Within r2SCAN, Al3VO6 (R-3, rhombohedral) is found to have an atomic volume of 8.9 Å³/atom.
Within r2SCAN, Sc8ThGe2S8 (C2, monoclinic) is found to have an atomic volume of 20.2 Å³/atom.